Computed values

As measured, unstrained MgSe (rock salt, Fm-3m) has a refractive index of 2.44 (at 589 nm).
Task: estimate the DSH result for B3 magnesium selenide (+1.5% biaxial strain in the (001) plane).
Answer: onset of strong absorption (10 per μm) 5.311 eV, reflectance at 589 nm 11.76 %, refractive index at 589 nm 2.044, extinction coefficient at 589 nm 0.000, refractive index at 193 nm 3.312 and extinction coefficient at 193 nm 0.861

Q: What does mBJ give for SnGe3Se3Te [Amm2]?
A: The onset of strong absorption (10 per μm) is 1.032 eV, the reflectance at 589 nm is 64.84 %, the refractive index at 589 nm is 5.141, the extinction coefficient at 589 nm is 4.558, the refractive index at 193 nm is 1.270 and the extinction coefficient at 193 nm is 1.930.

Q: What does HSEsol give for alpha-bismuth tantalate?
A: The onset of strong absorption (10 per μm) is 4.966 eV, the reflectance at 589 nm is 16.91 %, the refractive index at 589 nm is 2.397, the extinction coefficient at 589 nm is 0.000, the refractive index at 193 nm is 2.749 and the extinction coefficient at 193 nm is 2.047.

Task: estimate the AK13 result for tetragonal Cu2BaGeS4 [I-42m].
Answer: onset of strong absorption (10 per μm) 2.353 eV, reflectance at 589 nm 23.21 %, refractive index at 589 nm 2.859, extinction coefficient at 589 nm 0.030, refractive index at 193 nm 2.743 and extinction coefficient at 193 nm 1.078